Simulation summary

| compound | symmetry | system | theory | remark | isotropic component of the aluminum-27 hyperfine interaction [MHz] | axial part b of the aluminum-27 hyperfine interaction (A∥ = A_iso + 2b) [MHz] |
|---|---|---|---|---|---|---|
| AlN | - | scandium substituting for aluminum next to an aluminum vacancy, charge -1, spin 1, about Cs symmetry, nucleus: Al with 4 N at 1.87 to 1.89 Å, 1.89 Å from the atom with the most spin, mean of 2 alike | PBEsol on HSE06 geometries | the isotropic part lacks core polarization | -9.76 | 0.57 |
| α-Al2O3 | R-3c | Ta on Al's site, charge -1, spin 3/2, about C3 symmetry, nucleus: Al with 6 O at 1.81 to 1.98 Å, 3.55 Å from the atom with the most spin, mean of 3 alike | DD-PBE0 on HSE06 geometries | the isotropic part lacks core polarization | 7.54 | 0.57 |